Computed values

Within r2SCAN, ZrCuIn (#63) is found to have a states at the Fermi level of 0.46 per eV per atom.